{"compound": "MgCa4La", "space_group": "P4/mmm", "method": "GAM", "remark": "doubtful", "density of electronic states g(E) within roughly 0.2 eV on either side of the Fermi level [states/eV per atom]": 1.794}
{"compound": "GaCa3O", "space_group": "Pm-3m", "system": "-1.6% biaxial strain in the (001) plane", "method": "DFT (LDA)", "density of electronic states g(E) within roughly 0.2 eV on either side of the Fermi level [states/eV per atom]": 0.750}
{"compound": "Ga2AuAgBa", "space_group": "Imm2", "method": "DFT-r2SCAN", "density of electronic states g(E) within roughly 0.2 eV on either side of the Fermi level [states/eV per atom]": 0.345, "directionally averaged bare plasma frequency [eV]": 4.388, "ρ0λ averaged over transport directions [10⁻¹⁶ Ω m²]": 19.37}
{"compound": "NiW", "space_group": "Pmma", "method": "MS-PBEl", "density of electronic states g(E) within roughly 0.2 eV on either side of the Fermi level [states/eV per atom]": 0.790, "mean Fermi velocity ⟨vF⟩ [10⁵ m/s]": 3.588}